Calculated properties

(0001) surface of β-Si3N4 with NH2 and NH coverages of 6.0 and 6.0 nm⁻², C atom (in C9H24HfN3; bonded to 3 H and N; C-N 1.45 Å) of the adsorbed product of the step N-H* + Hf(NEtMe)4 → N-Hf(NEtMe)3* + HNEtMe, at a coverage of 0.67/nm²
functional: r2SCAN ΔSCF on r2SCAN+rVV10 geometries
remark: not checked against measurements; the product may have lower forms
core-level C 1s binding-energy shift relative to C bonded to 3 H and N in gaseous Hf(NEtMe)4, a mean over 4 such atoms: -1.29 eV
initial-state contribution to the C 1s core-level binding-energy shift relative to C bonded to 3 H and N in gaseous Hf(NEtMe)4, averaged over 4 such atoms: -0.50 eV
final-state (screening) contribution to the C 1s core-level shift relative to C bonded to 3 H and N in gaseous Hf(NEtMe)4, a mean over 4 such atoms: -0.79 eV

alpha-quartz SiO2, point defect Pb_Si, charge -1, spin 1/2, about C1 symmetry, nucleus: O with 1 Si at 1.58 Å and 1 Pb at 2.10 Å, 2.1 Å from the atom with the most spin
functional: r2SCAN on HSE06 geometries
electric quadrupole interaction constant eQV_zz/h of O-17: -3.90 MHz
site spin magnetisation (Voronoi-cell integration): 0.104 electrons